Computed values

- a single Pt adatom on Cu(100) under 3% of biaxial tension: transition-state theory on RPBE with r²SCAN+rVV10's prefactor (remark: not checked against measurements) rate per path of hopping in the easiest direction (25 °C) 6.9e-05 s⁻¹, rate per path of hopping in the easiest direction (100 °C) 0.15 s⁻¹, rate per path of hopping in the easiest direction (250 °C) 930 s⁻¹, rate per path of hopping in the easiest direction (400 °C) 120000 s⁻¹
- Ag/Mo(110) (single adatom, 1.5% biaxial compression): transition-state theory on PBEsol with r²SCAN+rVV10's prefactor (remark: not checked against measurements) rate per path of hopping in the easiest direction (25 °C) 5.3e+08 s⁻¹, rate per path of hopping in the easiest direction (100 °C) 2.3e+09 s⁻¹, rate per path of hopping in the easiest direction (250 °C) 1.2e+10 s⁻¹, rate per path of hopping in the easiest direction (400 °C) 2.9e+10 s⁻¹
- a single Au adatom on Pt(111) under 1.5% of biaxial tension: transition-state theory on RPBE with PBEsol's prefactor (remark: not checked against measurements) rate per path of hopping in the easiest direction (25 °C) 8e+08 s⁻¹, rate per path of hopping in the easiest direction (100 °C) 3.7e+09 s⁻¹, rate per path of hopping in the easiest direction (250 °C) 2.1e+10 s⁻¹, rate per path of hopping in the easiest direction (400 °C) 5.5e+10 s⁻¹
- isolated Bi adatom on Al(100): transition-state theory on PBEsol with r²SCAN+rVV10's prefactor (remark: the same calculation in r2SCAN+rVV10 missed its lab check on barriers) rate per path of hopping in the easiest direction (25 °C) 78 s⁻¹, rate per path of hopping in the easiest direction (100 °C) 9000 s⁻¹, rate per path of hopping in the easiest direction (250 °C) 2e+06 s⁻¹, rate per path of hopping in the easiest direction (400 °C) 4e+07 s⁻¹